[LDA] Cu4MgCaSr2P4 (C2/m) (remark: doubtful: it includes the strain energy of another functional's geometry): excess enthalpy over a mechanical mixture of P-3m1 SrCaCu2P2 and P-3m1 SrMgCu2P2 = 16.01 meV atom⁻¹